Calculated properties

r²SCAN+U predicts that AcCs2O12Pu3 in C2/m has an electrons per atom (filled shells, Cs 5p) of 5.9, a band centre from the valence band top (filled shells, Cs 5p) of -6.84 eV, an electrons per atom (filled shells, Ac 6d) of 0.9, a band centre from the valence band top (filled shells, Ac 6d) of -3.27 eV, an electrons per atom (filled shells, Ac 5f) of 0.4 and a band centre from the valence band top (filled shells, Ac 5f) of -2.48 eV. DFT (r2SCAN) gives In3Ir2Sr4 in C2/m an electrons per atom (filled shells, Ir 5d) of 8.4, a band centre from the Fermi level (filled shells, Ir 5d) of -2.03 eV, an electrons per atom (filled shells, In 5s) of 1.5, a band centre from the Fermi level (filled shells, In 5s) of -5.52 eV, an electrons per atom (filled shells, In 5p) of 2.5 and a band centre from the Fermi level (filled shells, In 5p) of -2.17 eV. DFT (r2SCAN) predicts that Mg2TiRh4In in P4/mmm has an electrons per atom (filled shells, Ti 3d) of 2.7, a band centre from the Fermi level (filled shells, Ti 3d) of -2.62 eV, an electrons per atom (filled shells, Rh 4d) of 8.6, a band centre from the Fermi level (filled shells, Rh 4d) of -2.47 eV, an electrons per atom (filled shells, In 5s) of 1.2 and a band centre from the Fermi level (filled shells, In 5s) of -6.53 eV. DFT (r2SCAN) gives Eu3(BH4)3(BO3) in Cmc21 an electrons per atom (filled shells, B 2p) of 2.3, a band centre from the valence band top (filled shells, B 2p) of -6.22 eV, an electrons per atom (filled shells, O 2p) of 4.8 and a band centre from the valence band top (filled shells, O 2p) of -6.15 eV.